First-principles data

| Crystal | Symmetry | System | Method | Work function [eV] | experimental value |
|---|---|---|---|---|---|
| Rb | Fm-3m | (111) surface | r2SCAN+rVV10 | 2.3 | Rb (bcc, Im-3m): work function = 2.16 eV (polycrystal, photoelectric) |